crystal & symmetry & system & method & minimum optical phonon frequency ω_min at the Γ point (imaginary modes negative) [cm^-1] \\
\hline
MnSTe & F-43m & - & HSE06 & 108.0 \\
orthorhombic Lu3Pb7 & Cmmm, No. 65 & - & PBEsol & 26.92 \\
tetragonal Ba4Mg3Cu & P4/mmm, No. 123 & - & HSE06 & 26.66 \\
monoclinic C34H28N4 & C2/m, No. 12 & P = 6 GPa & HSE06+D3(BJ) & -83.47 \\